DFT results

r2SCAN+rVV10 run on AsAuHg in No. 74 finished: net magnetic moment μ = 0.00 μB per atom
GGA-PBEsol run on VN (vanadium nitride) in No. 166 finished: net magnetic moment μ = 0.00 μB per atom